rutile SnO2 (P42/mnm), +1.6% biaxial strain in the (001) plane by rigid-ion Morse (force field) => minimum optical phonon frequency ω_min at the Γ point (imaginary modes negative) 168.3 1/cm
InAlS3 (P63/mmc) by DFT (LDA) => minimum optical phonon frequency ω_min at the Γ point (imaginary modes negative) -40.20 1/cm
V2N (divanadium nitride) (P-3m1) by DFT-PBE => minimum optical phonon frequency ω_min at the Γ point (imaginary modes negative) 219.9 1/cm
InGaSe2 (R3m) by PET-OMat-S+D3(BJ) (machine-learned potential) => minimum optical phonon frequency ω_min at the Γ point (imaginary modes negative) 41.57 1/cm
TiSiO4 (titanium orthosilicate) (F-43m) by rigid-ion Morse (force field) => minimum optical phonon frequency ω_min at the Γ point (imaginary modes negative) 80.53 1/cm
GeSi3 (P3m1), at 2 GPa by Tersoff (force field) => minimum optical phonon frequency ω_min at the Γ point (imaginary modes negative) 143.9 1/cm
InAg2Mg (Fm-3m) by CHGNet 0.3.0 (machine-learned potential) => minimum optical phonon frequency ω_min at the Γ point (imaginary modes negative) 51.04 1/cm
A15 Ti3Ir (Pm-3n) by DFT-r2SCAN => minimum optical phonon frequency ω_min at the Γ point (imaginary modes negative) 97.66 1/cm
Sr2RuSnO6 (I4/m) by MACE-MPA-0 (machine-learned potential) (remark: not the ground state) => minimum optical phonon frequency ω_min at the Γ point (imaginary modes negative) -70.84 1/cm
WNbS3Se (P3m1) by GFN1-xTB (tight binding) => minimum optical phonon frequency ω_min at the Γ point (imaginary modes negative) 12.32 1/cm
Au5HI4 (I4/mmm) by PET-OMAD-S+D3(BJ) (machine-learned potential) => minimum optical phonon frequency ω_min at the Γ point (imaginary modes negative) -633.0 1/cm
Sn2ZnS2Se (Imm2) by PET-OMat-S (machine-learned potential) => minimum optical phonon frequency ω_min at the Γ point (imaginary modes negative) 43.99 1/cm
Ni2Fe (I4/mmm) by DFT-PBEsol => minimum optical phonon frequency ω_min at the Γ point (imaginary modes negative) 184.6 1/cm
PdPtI4 (Pc) by MACE-MPA-0 (machine-learned potential) => minimum optical phonon frequency ω_min at the Γ point (imaginary modes negative) 27.89 1/cm
AgLiH2 (R-3m) by DFT-PBEsol => minimum optical phonon frequency ω_min at the Γ point (imaginary modes negative) 184.0 1/cm
YAl3O6 (R-3) by DFT-PBEsol => minimum optical phonon frequency ω_min at the Γ point (imaginary modes negative) 152.0 1/cm, average electronic part of the relative permittivity 3.310
BaGeMoO6 (P312) by PET-MAD-S 1.6 (machine-learned potential) => minimum optical phonon frequency ω_min at the Γ point (imaginary modes negative) 34.89 1/cm
Al2NP (P3m1), +2% (11-20) biaxial strain by PET-OMAD-S (machine-learned potential) => minimum optical phonon frequency ω_min at the Γ point (imaginary modes negative) 145.5 1/cm
InGaSb2 (P3m1) by DFT (LDA) => minimum optical phonon frequency ω_min at the Γ point (imaginary modes negative) 31.85 1/cm
Cd4SeTe3 (P3m1), -2% (0001) biaxial strain by DFT-PBE => minimum optical phonon frequency ω_min at the Γ point (imaginary modes negative) 25.36 1/cm
CdB4Sn (Pmmm) by PET-MAD-S 1.6 (machine-learned potential) (remark: doubtful: it relaxed to a cell whose proportions differ from the given one's by over 8%) => minimum optical phonon frequency ω_min at the Γ point (imaginary modes negative) -81.01 1/cm
Pb3Zn2S4Se (R3m) by MACE-MPA-0 (machine-learned potential) => minimum optical phonon frequency ω_min at the Γ point (imaginary modes negative) 21.63 1/cm
BiGaNb (Cc) by PET-OMat-S (machine-learned potential) => minimum optical phonon frequency ω_min at the Γ point (imaginary modes negative) 47.29 1/cm
W3Re (Immm), +1.5% uniaxial strain along [001] by MACE-MPA-0 (machine-learned potential) => minimum optical phonon frequency ω_min at the Γ point (imaginary modes negative) 96.19 1/cm